Calculated properties

[r2SCAN ΔSCF] m-ZrO2, complex of the O vacancy and Zr-site Ta, charge -1, on the O site with 4 Zr at 2.15 to 2.27 Å, atom: Zr with 6 O at 2.11 to 2.23 Å, 2.1 Å from the defect (remark: such values missed their lab check, which had only other elements): initial-state contribution to the Zr 3d core-level shift relative to the perfect crystal = -0.69 eV